Computed values

Formula & Symmetry & System & Theory & Result \\
\hline
La2OTe2 & Ibam & - & DFT-PBEsol & lowest optical phonon at the zone centre (negative if imaginary) 63.85 cm⁻¹ \\
Ag2CdSnS4 & Pm & +4.5% uniaxial strain along [100] & DFT (r2SCAN) & longest distance from S to its first shell of neighbours 2.747 Å; mean transverse strain -1.655 % \\
CuFeNi$_{2}$ & P4/mmm & - & DFT-PBEsol & volume 10.8 Å³/atom \\
BaO$_{3}$Si & R$\bar{3}$m & biaxially strained by +2.4% in the (11$\bar{2}$0) plane, cell otherwise fixed & hybrid DFT (HSE06) & calculated band gap 4.80 eV \\